When a neutral P vacancy in TiP (Fm-3m) (32-atom cell) is calculated with GGA-PBEsol, the mean outward shift of the defect site's first shell of neighbours is 0.143 Å and the largest shift of a host atom is 0.143 Å.